PBEsol ΔSCF on r2SCAN+rVV10 geometries gives a Se atom (bonded to 3 Ru of the surface) of reacted H2Se (split into Se (on Ru) and 2 × H (on Ru)) on adsorbate-free Ru (0001) facet (coverage 0.99 × 10¹⁴ cm⁻²) (remark: not checked against measurements; other products may be lower) a core-level Se 3d5/2 binding-energy shift (relative to Se bonded to 2 H in gaseous H2Se, after adding the adsorbate-free surface's work function) of -3.23 eV.